{"compound": "Be₂Ta₃", "space_group": "P4/mbm", "method": "DFT-LDA", "calculated band-gap energy [eV]": 0.00, "measured": "band gap 0 eV (tetragonal, a metal, no gap)"}
{"compound": "SnGe", "space_group": "F-43m", "system": "at 2 GPa", "method": "MACE-MPA-0 (machine-learned potential)", "atomic volume [Å^3/atom]": 27.6}
{"compound": "YbScSi₂", "space_group": "Amm2", "system": "-0.75% (100) biaxial strain", "method": "MACE-MPA-0 (machine-learned potential)", "energy relative to the unstrained structure [meV atom⁻¹]": 1.076, "mean in-plane normal stress in the tension-positive convention [GPa]": -1.151}
{"compound": "Na₃Co₃GeO₈", "space_group": "P2/m", "method": "SevenNet-l3i5 (machine-learned potential)", "lowest zone-center optical phonon frequency (negative if imaginary) [cm^-1]": 107.2}
{"compound": "Mn₂AuPdNi₄", "space_group": "Pmmm", "method": "MACE-MPA-0 (machine-learned potential)", "atomic volume [Å^3/atom]": 13.1}
{"compound": "Ca₃ZrSn₂O₉", "space_group": "Cmmm", "method": "HSE06@PBE", "calculated band-gap energy [eV]": 4.09}
{"compound": "SnCdSeTe", "space_group": "Pmm2", "method": "DFT (PBE)", "mass per unit volume [g/cm^3]": 4.856, "mean nearest-neighbor separation [angstrom]": 2.813, "lattice constant a [angstrom]": 4.502, "b-axis lattice constant [angstrom]": 4.991, "lattice parameter c [angstrom]": 6.661, "mean Sn-site bond distance (CN = 4) [angstrom]": 3.011}
{"compound": "TiCo", "space_group": "Pm-3m", "method": "DFT (PBEsol)", "remark": "doubtful", "average DOS within approximately ±0.2 eV of the Fermi level [states/eV per atom]": 1.390, "average Fermi velocity [10⁵ m/s]": 3.117}